[r2SCAN meta-GGA] Sb substituting for Si at the coincidence interface of B20 CoSi(001) with Ta-terminated WC-type TaN(0001), most stable site, one solute atom per 1.54 nm², matched at 8:21 surface cells, rotated by 0°, TaN strained by -0.5% and -1.5% (remark: an idealized interface, with no sites tried inside the TaN; the host has moments that may be an artifact; the interface was relaxed in a higher electronic state): d_min(Sb-Co) at the Sb solute = 2.40 Å, d_min(Sb-Si) at the Sb solute = 2.84 Å, d_min(Sb-Ta) at the Sb solute = 2.89 Å, Bader charge of the antimony solute = 0.08 e, Voronoi cell volume of the Sb solute = 13.8 Å^3